rhombohedral BeFeSiO4 [R3] was studied in r2SCAN+U, Reuss's bound at 300 K, where its Reuss-averaged bulk modulus at 300 K from r2SCAN with a Hubbard U correction equals 150.8 GPa. Mn2TiO6 [P42/mnm] was studied in r2SCAN+U, Reuss's bound at 300 K, where its Reuss-averaged bulk modulus at 300 K from r2SCAN with a Hubbard U correction equals 229.9 GPa. Within r2SCAN+U, Reuss's bound at 300 K, orthorhombic Pt2TiO6 [P21212] is found to have a Reuss-averaged bulk modulus at 300 K from r2SCAN with a Hubbard U correction of 219.6 GPa. Within r2SCAN+U, Reuss's bound at 300 K, tetragonal CaMn4O5 [I4/m] is found to have a Reuss-averaged bulk modulus at 300 K from r2SCAN with a Hubbard U correction of 140.2 GPa.